Simulation summary

According to r²SCAN, Mn substituting for Si at the coincidence interface of tetragonal MoSi2(110) with β-Si3N4(0001) (one solute atom per 0.53 nm², matched at 3:1 surface cells, rotated by 29.9°, Si3N4 strained by 3.1% and 2.8%) (remark: not checked against measurements; an idealized interface, with no sites tried inside the Si3N4) has a segregation energy at the most stable site, relative to a substitutional site in bulk MoSi₂ (negative = favorable segregation) of -1.03 eV.
At the r²SCAN level, Al substituting for Mo at the coincidence interface of tetragonal MoSi2(110) with N-terminated TiN(111) (substituting on the most open Mo site, one solute atom per 0.71 nm², matched at 4:9 surface cells, rotated by 0.1°, TiN strained by 0.9% and 0.6%) (remark: not checked against measurements; an idealized interface, with no sites tried inside the TiN) shows a bulk-to-segregation-site energy difference for the solute, substitutional in bulk MoSi₂ as reference (negative = exothermic segregation) of -0.82 eV.
According to r²SCAN, Ti on the Mo site at the coincidence interface between tetragonal MoSi₂(110) and Ta-terminated TaN(0001) in the WC structure (substituting on the most open Mo site, one solute atom per 0.71 nm², matched at 4:9 surface cells, rotated by 0.1°, TaN strained by 2.8% and 2.5%) (remark: not checked against measurements; an idealized interface, with no sites tried inside the TaN) has a bulk-to-segregation-site energy difference for the solute, substitutional in bulk MoSi₂ as reference (negative = exothermic segregation) of -0.42 eV.